First-principles data

[DFT-PBEsol] Co5NbTi4 in P4/mmm, pressure: 16 GPa: volume strain ε_V = -6.575 %